Calculated properties

MgTaOsAl [F-43m] / DFT-r2SCAN / ΔE(VB1–VB2): 0.00 eV
trigonal KAgSO<sub>4</sub> [P31c, #159] / DFT-r2SCAN / ΔE(VB1–VB2): 0.00 eV
monoclinic K<sub>2</sub>Na<sub>3</sub>TlCl<sub>6</sub> [C2/m, #12] / r2SCAN+rVV10 / ΔE(VB1–VB2): 1.05 eV
monoclinic YGaO<sub>3</sub> [C2/c, #15] / DFT-r2SCAN / ΔE(VB1–VB2): 0.16 eV
rhombohedral MgTe [R-3m, #166] / r2SCAN+rVV10 / ΔE(VB1–VB2): 0.49 eV
Li5NbO5 [C2/c] / DFT-r2SCAN / ΔE(VB1–VB2): 0.00 eV
Li3Y3SnS8 [R-3m] / DFT-r2SCAN / ΔE(VB1–VB2): 0.03 eV
monoclinic SrSeO<sub>3</sub> [P2<sub>1</sub>/c, #14] / DFT-r2SCAN / ΔE(VB1–VB2): 0.00 eV
monoclinic NaBiMgS<sub>3</sub> [P2<sub>1</sub>/m, #11] / DFT-r2SCAN / ΔE(VB1–VB2): 0.21 eV
triclinic C<sub>22</sub>H<sub>20</sub>F<sub>12</sub>HgN<sub>4</sub>P<sub>2</sub> [P-1, #2] / r2SCAN+rVV10 / ΔE(VB1–VB2): 0.19 eV
Ba6Ti5OS15 [C2221] / DFT-r2SCAN / ΔE(VB1–VB2): 0.00 eV
Mg5PaN5 [C2/m] / DFT-r2SCAN / ΔE(VB1–VB2): 0.11 eV